Simulation summary

Compound, Space group, Method, Formation energy [eV/atom]
Lu4Zr2O7N2, No. 12, HSE06, -3.13
inverse trirutile Mn2TeO6, No. 136, GGA-PBE, -1.37
Y2Mg3Sb4, No. 164, r²SCAN, -0.86
Ti3V2Ir2Si, No. 115, GGA-PBE, -0.57
Na5Mn6Sb4As2, No. 139, GGA-PBE, -0.23
Li2SbO4, No. 74, GGA-PBE, -1.47
SiH2Se, No. 82, r2SCAN+D4, -0.19
Mn2ZnGa, No. 123, GGA-PBE, -0.04
Hf5Nb2Te4, No. 107, GGA-PBE, -0.51
LiAlSiS4, No. 82, HSE06, -1.11
LiBS2, Fmmm, r²SCAN, -0.83
hexagonal close-packed rhenium, -, r²SCAN, 0.00